{"formula": "NdSCl", "sg": "P2₁/c", "xc": "HSE", "remark": "4f levels left out", "calculated Eg^dir [eV]": 3.72, "calculated band gap with SOC [eV]": 3.62}
{"formula": "Tl2Nb3Cl9", "sg": "C2/m", "xc": "HSE", "calculated Eg^dir [eV]": 1.52}
{"formula": "Sr₃N₂ (strontium nitride)", "sg": "Ia-3", "xc": "HSE", "calculated Eg^dir [eV]": 1.22}
{"formula": "Y₂Te₂Se", "sg": "Immm", "xc": "HSE06+D3", "calculated Eg^dir [eV]": 1.21, "mass per unit volume [g/cm³]": 5.57}
{"formula": "Ca₃ZnO₄", "sg": "Cm", "xc": "HSE", "calculated Eg^dir [eV]": 3.79}
{"formula": "Sr₂O(CN₂)", "sg": "Ibam", "xc": "HSE", "calculated Eg^dir [eV]": 4.62}
{"formula": "RbAlO₂ (rubidium aluminate)", "sg": "Fd-3m", "xc": "r²SCAN", "calculated Eg^dir [eV]": 4.26}
{"formula": "Ca₆TiO₈", "sg": "Fm-3m", "xc": "HSE", "calculated Eg^dir [eV]": 5.20}
{"formula": "Pb₂HgO₂Cl₂", "sg": "C2/m", "xc": "HSEsol", "calculated Eg^dir [eV]": 3.39, "mass per unit volume [g/cm³]": 7.92, "energy above the convex hull of competing phases [meV per atom]": -44}
{"formula": "Ag2S", "sg": "Cmcm", "xc": "HSE", "calculated Eg^dir [eV]": 2.26, "lab value": "Ag2S (P21/c): band gap = 1.1 eV (approximate)"}
{"formula": "Fe4Ti2O9", "sg": "Cc", "xc": "r²SCAN+U", "calculated Eg^dir [eV]": 1.08}
{"formula": "Ti2V2O7", "sg": "P-1", "xc": "HSE", "calculated Eg^dir [eV]": 2.41}